Calculations on an isolated pair of neutral Rh and Re atoms (lowest electronic state found, the interaction energy over the bare nuclei's repulsion) with scalar-relativistic r²SCAN (remark: not checked against measurements) yield a screening function of the repulsive pair potential at 0.9 Å of 0.00723 and a screening function of the repulsive pair potential at 1 Å of 0.00478.
Calculations on the isolated neutral Rb–Rb diatomic system (lowest electronic state found, the interaction energy over the bare nuclei's repulsion) with scalar-relativistic r²SCAN (remark: not checked against measurements) yield a screening function of the repulsive pair potential at 0.3 Å of 0.133, a screening function of the repulsive pair potential at 0.35 Å of 0.104, a screening function of the repulsive pair potential at 0.4 Å of 0.0826, a screening function of the repulsive pair potential at 0.45 Å of 0.0672, a screening function of the repulsive pair potential at 0.5 Å of 0.0557 and a screening function of the repulsive pair potential at 0.6 Å of 0.0360.
With scalar-relativistic r²SCAN, we obtain for a free pair of neutral sulfur and indium atoms (lowest electronic state found, the interaction energy over the bare nuclei's repulsion) (remark: not checked against measurements) a screening function of the repulsive pair potential at 0.7 Å of 0.0316, a screening function of the repulsive pair potential at 0.8 Å of 0.0216, a screening function of the repulsive pair potential at 0.9 Å of 0.0148, a screening function of the repulsive pair potential at 1 Å of 0.0104, a screening function of the repulsive pair potential at 1.1 Å of 0.00742 and a screening function of the repulsive pair potential at 1.2 Å of 0.00531.
With scalar-relativistic r²SCAN, we obtain for the isolated neutral N–N diatomic system (lowest electronic state found, the interaction energy over the bare nuclei's repulsion) (remark: not checked against measurements) a screening function of the repulsive pair potential at 0.05 Å of 0.722, a screening function of the repulsive pair potential at 0.07 Å of 0.647, a screening function of the repulsive pair potential at 0.1 Å of 0.556, a screening function of the repulsive pair potential at 0.125 Å of 0.491, a screening function of the repulsive pair potential at 0.15 Å of 0.433 and a screening function of the repulsive pair potential at 0.2 Å of 0.338.
Calculations on a free pair of neutral silicon and silver atoms (lowest electronic state found, the interaction energy over the bare nuclei's repulsion) with scalar-relativistic r²SCAN (remark: not checked against measurements) yield a screening function of the repulsive pair potential at 1.8 Å of 0.000117, a screening function of the repulsive pair potential at 2 Å of -0.000265 and a screening function of the repulsive pair potential at 2.2 Å of -0.000443.
Calculations on an isolated pair of neutral H and Hg atoms (lowest electronic state found, the interaction energy over the bare nuclei's repulsion) with scalar-relativistic r²SCAN (remark: not checked against measurements) yield a screening function of the repulsive pair potential at 0.3 Å of 0.140, a screening function of the repulsive pair potential at 0.35 Å of 0.113, a screening function of the repulsive pair potential at 0.4 Å of 0.0918, a screening function of the repulsive pair potential at 0.45 Å of 0.0746, a screening function of the repulsive pair potential at 0.5 Å of 0.0607 and a screening function of the repulsive pair potential at 0.6 Å of 0.0406.
With scalar-relativistic r²SCAN, we obtain for a free pair of neutral niobium and molybdenum atoms (lowest electronic state found, the interaction energy over the bare nuclei's repulsion) (remark: not checked against measurements) a screening function of the repulsive pair potential at 1.3 Å of 0.00182, a screening function of the repulsive pair potential at 1.4 Å of 0.00102, a screening function of the repulsive pair potential at 1.5 Å of 0.000485, a screening function of the repulsive pair potential at 1.6 Å of 0.000146, a screening function of the repulsive pair potential at 1.8 Å of -0.000155 and a screening function of the repulsive pair potential at 2 Å of -0.000242.
Calculations on a free pair of neutral rhenium and gold atoms (lowest electronic state found, the interaction energy over the bare nuclei's repulsion) with scalar-relativistic r²SCAN (remark: not checked against measurements) yield a screening function of the repulsive pair potential at 1 Å of 0.00373.
With scalar-relativistic r²SCAN, we obtain for a free pair of neutral ruthenium and lead atoms (lowest electronic state found, the interaction energy over the bare nuclei's repulsion) (remark: not checked against measurements; lacks spin-orbit coupling, which matters here) a screening function of the repulsive pair potential at 1.8 Å of 0.000267, a screening function of the repulsive pair potential at 2 Å of 4.08e-05, a screening function of the repulsive pair potential at 2.2 Å of -6.84e-05 and a screening function of the repulsive pair potential at 2.4 Å of -0.000114.
With scalar-relativistic r²SCAN, we obtain for a free pair of neutral technetium and antimony atoms (lowest electronic state found, the interaction energy over the bare nuclei's repulsion) (remark: not checked against measurements; r2SCAN's free Tc atom has a configuration that isn't the lowest in CCSD(T)) a screening function of the repulsive pair potential at 1.1 Å of 0.00574, a screening function of the repulsive pair potential at 1.2 Å of 0.00415, a screening function of the repulsive pair potential at 1.3 Å of 0.00296, a screening function of the repulsive pair potential at 1.4 Å of 0.00211, a screening function of the repulsive pair potential at 1.5 Å of 0.00147 and a screening function of the repulsive pair potential at 1.6 Å of 0.000984.
Calculations on a free pair of neutral fluorine and sulfur atoms (lowest electronic state found, the interaction energy over the bare nuclei's repulsion) with scalar-relativistic r²SCAN (remark: not checked against measurements) yield a screening function of the repulsive pair potential at 0.8 Å of 0.0276, a screening function of the repulsive pair potential at 0.9 Å of 0.0163, a screening function of the repulsive pair potential at 1 Å of 0.00898, a screening function of the repulsive pair potential at 1.1 Å of 0.00424, a screening function of the repulsive pair potential at 1.2 Å of 0.00119 and a screening function of the repulsive pair potential at 1.3 Å of -0.000733.
With scalar-relativistic r²SCAN, we obtain for a free pair of neutral lithium and tantalum atoms (lowest electronic state found, the interaction energy over the bare nuclei's repulsion) (remark: not checked against measurements) a screening function of the repulsive pair potential at 0.125 Å of 0.365, a screening function of the repulsive pair potential at 0.15 Å of 0.313, a screening function of the repulsive pair potential at 0.2 Å of 0.231, a screening function of the repulsive pair potential at 0.25 Å of 0.174, a screening function of the repulsive pair potential at 0.3 Å of 0.136 and a screening function of the repulsive pair potential at 0.35 Å of 0.109.
Calculations on a free pair of neutral germanium and arsenic atoms (lowest electronic state found, the interaction energy over the bare nuclei's repulsion) with scalar-relativistic r²SCAN (remark: not checked against measurements) yield a screening function of the repulsive pair potential at 0.25 Å of 0.176, a screening function of the repulsive pair potential at 0.3 Å of 0.138, a screening function of the repulsive pair potential at 0.35 Å of 0.107, a screening function of the repulsive pair potential at 0.4 Å of 0.0842, a screening function of the repulsive pair potential at 0.45 Å of 0.0680 and a screening function of the repulsive pair potential at 0.5 Å of 0.0550.
Calculations on an isolated pair of neutral Rb and Ag atoms (lowest electronic state found, the interaction energy over the bare nuclei's repulsion) with scalar-relativistic r²SCAN (remark: not checked against measurements) yield a screening function of the repulsive pair potential at 0.3 Å of 0.125, a screening function of the repulsive pair potential at 0.35 Å of 0.0988, a screening function of the repulsive pair potential at 0.4 Å of 0.0801, a screening function of the repulsive pair potential at 0.45 Å of 0.0634, a screening function of the repulsive pair potential at 0.5 Å of 0.0508 and a screening function of the repulsive pair potential at 0.6 Å of 0.0344.
Calculations on a free pair of neutral barium and platinum atoms (lowest electronic state found, the interaction energy over the bare nuclei's repulsion) with scalar-relativistic r²SCAN (remark: not checked against measurements) yield a screening function of the repulsive pair potential at 0.9 Å of 0.00780, a screening function of the repulsive pair potential at 1 Å of 0.00538 and a screening function of the repulsive pair potential at 1.1 Å of 0.00368.
With scalar-relativistic r²SCAN, we obtain for a free pair of neutral aluminum and iodine atoms (lowest electronic state found, the interaction energy over the bare nuclei's repulsion) (remark: not checked against measurements) a screening function of the repulsive pair potential at 0.25 Å of 0.186, a screening function of the repulsive pair potential at 0.3 Å of 0.149, a screening function of the repulsive pair potential at 0.35 Å of 0.120, a screening function of the repulsive pair potential at 0.4 Å of 0.0972, a screening function of the repulsive pair potential at 0.45 Å of 0.0792 and a screening function of the repulsive pair potential at 0.5 Å of 0.0655.